Computed values

formula	space group	system	functional	average DOS within approximately ±0.4 eV of the Fermi level [states/eV per atom]
Zr₆SnBi₂	P31m, trigonal	neutral Zr-site vacancy (VZr) (11-fold site), 27-atom supercell	r2SCAN+SOC	0.515
La₃Rh₂C₂N₃	I4/mmm, tetragonal	Si substituting for C (SiC), 1 of 10 replaced	HSE06 hybrid DFT	0.192
ordered Sc₃In₀.₅Ga₀.₅	P4/mmm, tetragonal	Sn substituting for Ga (SnGa), 1 of 4 replaced	MS1	1.376
Sc₂In₂S	R-3m, rhombohedral	neutral In-on-Sc antisite (InSc), 35-atom supercell	HSE06 hybrid DFT	0.445